First-principles data

formula, symmetry, system, functional, remark, surface formation energy [J m-2]
Fe2Co3Ge, P-3m1, (10-14) surface, RPBE, -, 1.66
cubic FeMn2Si, F-43m, (111)-oriented surface, r2SCAN, -, 2.29
cubic Ru2In2O7, Fd-3m, (211)-oriented surface, r2SCAN, may be polar, 1.56
orthorhombic Al2CrMoB2, Amm2, "(001)-oriented surface, no spin", r2SCAN, -, 1.82
monoclinic NbCr2O8, C2/m, (100)-oriented surface, r2SCAN+rVV10, perhaps lowered by a distortion, 0.59
spinel CdAl2O4, Fd-3m, "(100) surface, another cut", r2SCAN, may be polar, 1.84
MoAlGe, P3212, (10-11) surface, r2SCAN, -, 1.98
orthorhombic AuSi, Cmcm, (001)-oriented surface, r2SCAN+rVV10, -, 1.14